Simulation summary

Formula; Case; Theory; Remark; Isotropic hyperfine interaction with the ²⁹Si nucleus [MHz]; b(²⁹Si) (A∥ = a + 2b) [MHz]
Si-I; yttrium interstitial, charge 0, spin 3/2, about Td symmetry, nucleus: Si with 4 Si at 2.35 Å, 9.73 Å from the atom with the most spin, mean of 12 alike; HSE06; "the ground state is unsure; probably depends on the cell's size; the isotropic part lacks core polarization"; -3.81; -0.05